First-principles data

AuFe3N in Pm-3m; r²SCAN; formation energy: -0.08 eV/atom
K2P2Zr in Ibam; GGA-PBE; magnetic moment: 0.00 μB/atom
CsLuS4Si in C2/m; HSEsol; volume: 27.8 Å³/atom
CaPbSr in P-62m; HSE; theoretical band gap: 0.14 eV
CdCsF3 in Pm-3m; HSEsol; formation energy: -2.58 eV/atom
LiLuO2 in R-3m; HSE; volume: 14.2 Å³/atom
cubic O2Zr; r²SCAN; theoretical band gap: 3.89 eV [expt.: band gap = 5.8 eV (cubic fluorite, indirect)]
AsAuYb in P63/mmc; r²SCAN; formation energy: -0.97 eV/atom
BaLu2PtO5 in P4/mbm; DD-r2SCANH with spin-orbit coupling; theoretical band gap: 4.53 eV
Ge2LaLi in Pnma; GGA-PBE; theoretical band gap: 0.00 eV
Na4Mo5O16 in I4/mmm; r²SCAN (remark: the magnetic order is undecided); largest atomic moment: 0.20 μB; magnetisation: 0.03 T; size of the spin polarisation at Fermi level: 6 %
LaN3Ta in P21/c; r2SCANh; volume: 13.6 Å³/atom
Ni2NbAl in Fm-3m; GGA-PBE; formation energy: -0.44 eV/atom
BeTh2 in I4/mcm; r²SCAN; magnetic moment: 0.00 μB/atom
SiTa4Te4 in P4/mcc; r2SCAN+rVV10; formation energy: -0.56 eV/atom
AlAu3 in Pm-3m; r²SCAN; magnetic moment: 0.00 μB/atom
Ag2PdF4 in P4/mmm; r2SCAN+rVV10; magnetic moment: 0.00 μB/atom
AsFeMn3Sn in Pmm2; r²SCAN; density: 6.98 g/cm³; cohesive energy: 3.56 eV/atom; states at Fermi level: 0.42 per eV per atom
C6Te2Y in P-3m1; r2SCAN+rVV10; volume: 18.7 Å³/atom
Cu2Ni3Y in P6/mmm; r²SCAN; formation energy: -0.25 eV/atom
Al4Cu4Mn4Y in I4/mmm; r²SCAN; states at Fermi level: 0.439 per eV per atom
Ba4Mn3O9 in Imm2; r2SCAN+U; formation energy: -2.59 eV/atom
Ba8PdTe5O24 in P21/m; r²SCAN; volume: 15.1 Å³/atom
Ta3PtB4 in P-6m2; GGA-PBE; volume: 11.3 Å³/atom